DFT results

## Al0.44Ta0.4Zr0.16O1.98 glass
r2SCAN meta-GGA results
remark: a learned potential made the glass
zero-frequency dielectric constant: 14.788

## amorphous Zr76Al24 oxide
r2SCAN meta-GGA results
remark: a learned potential made the glass
zero-frequency dielectric constant: 20.441

## Ta0.59Y0.27Hf0.07Zr0.07O2.16 glass
r2SCAN meta-GGA results
remark: a learned potential made the glass
zero-frequency dielectric constant: 21.779

## Ga0.78Si0.22O1.61 glass
r2SCAN meta-GGA results
remark: a learned potential made the glass
zero-frequency dielectric constant: 9.081

## Ti0.68Zn0.18Ta0.08Al0.06O1.83 glass
r2SCAN meta-GGA results
remark: a learned potential made the glass
zero-frequency dielectric constant: 26.653

## silicon aluminum boron oxynitride glass (Al/(Si+Al+B) = 0.34, B/(Si+Al+B) = 0.09, N/(N+O) = 0.25)
r2SCAN meta-GGA results
remark: a learned potential made the glass
zero-frequency dielectric constant: 6.251

## Al0.61Li0.2Sr0.19O1.2 glass
r2SCAN meta-GGA results
remark: a learned potential made the glass
zero-frequency dielectric constant: 8.877

## Al0.68Si0.32O1.66 glass
r2SCAN meta-GGA results
remark: a learned potential made the glass
zero-frequency dielectric constant: 7.286

## Ga0.25Ge0.28Te0.14Se0.33 glass
r2SCAN meta-GGA results
remark: a learned potential made the glass
zero-frequency dielectric constant: 19.179

## Zn0.8Si0.2O1.2 glass
r2SCAN meta-GGA results
remark: a learned potential made the glass
zero-frequency dielectric constant: 11.084

## Ge0.43Te0.36S0.21 glass
r2SCAN meta-GGA results
remark: a learned potential made the glass
zero-frequency dielectric constant: 21.376

## amorphous Ge32Te47Se21
r2SCAN meta-GGA results
remark: a learned potential made the glass
zero-frequency dielectric constant: 19.139

## Si–N glass (74 at.% Si and 26 at.% N, density 2.535 g/cm³)
r2SCAN meta-GGA results
remark: a learned potential made the glass
zero-frequency dielectric constant: 14.030

## In0.48Zn0.26Zr0.26O1.5 glass
r2SCAN meta-GGA results
remark: a learned potential made the glass
zero-frequency dielectric constant: 17.389

## amorphous Ti36Ge31Hf26La7 oxide
r2SCAN meta-GGA results
remark: a learned potential made the glass
zero-frequency dielectric constant: 16.873

## amorphous Zr39Al25Hf25Y11 oxide
r2SCAN meta-GGA results
remark: a learned potential made the glass
zero-frequency dielectric constant: 21.007

## Ga0.65In0.27Zn0.08Ox glass
r2SCAN meta-GGA results
remark: a learned potential made the glass
zero-frequency dielectric constant: 14.230

## Sn0.53Ga0.37In0.1Ox glass
r2SCAN meta-GGA results
remark: a learned potential made the glass
zero-frequency dielectric constant: 13.897

## amorphous As32Sb31Te37
r2SCAN meta-GGA results
remark: a learned potential made the glass
zero-frequency dielectric constant: 37.599

## Si0.72Ca0.22P0.06O1.81 glass
r2SCAN meta-GGA results
remark: a learned potential made the glass
zero-frequency dielectric constant: 5.601

## amorphous Si32Ge25Se43
r2SCAN meta-GGA results
remark: a learned potential made the glass
zero-frequency dielectric constant: 12.020

## La0.47Hf0.3Al0.23O1.65 glass
r2SCAN meta-GGA results
remark: a learned potential made the glass
zero-frequency dielectric constant: 20.114

## Si0.69Y0.23B0.08O1.85 glass
r2SCAN meta-GGA results
remark: a learned potential made the glass
zero-frequency dielectric constant: 6.850

## Ge0.29Te0.06Se0.65 glass
r2SCAN meta-GGA results
remark: a learned potential made the glass
zero-frequency dielectric constant: 8.992

## Si–C glass (56 at.% Si and 44 at.% C, density 2.342 g/cm³)
r2SCAN meta-GGA results
remark: a learned potential made the glass
zero-frequency dielectric constant: 14.120

## amorphous B48C18H18Si16 at 1.914 g/cm³
r2SCAN meta-GGA results
remark: a learned potential made the glass
zero-frequency dielectric constant: 10.913

## amorphous In0.45Ga0.28Ge0.27O1.635
r2SCAN meta-GGA results
remark: a learned potential made the glass
zero-frequency dielectric constant: 11.554

## Ge0.49Te0.17Se0.29S0.05 glass
r2SCAN meta-GGA results
remark: a learned potential made the glass
zero-frequency dielectric constant: 23.680

## Si0.24As0.22Te0.54 glass
r2SCAN meta-GGA results
remark: a learned potential made the glass
zero-frequency dielectric constant: 14.089

## Hf0.51Nb0.31Y0.18O2.06 glass
r2SCAN meta-GGA results
remark: a learned potential made the glass
zero-frequency dielectric constant: 19.711

## HfZrOx glass (Hf:Zr = 85:15)
r2SCAN meta-GGA results
remark: a learned potential made the glass
zero-frequency dielectric constant: 19.586

## Si0.27Sb0.1Se0.63 glass
r2SCAN meta-GGA results
remark: a learned potential made the glass
zero-frequency dielectric constant: 7.992